1. 2H-Se₂W (space group P6₃/mmc): SCAN calculated band-gap energy 1.15 eV; vs measured: band gap = 1.2 eV (n-type)
2. CuIn2GeO6 (space group P-6m2), -2.4% biaxial strain in the (0001) plane: PBEsol calculated band-gap energy 0.00 eV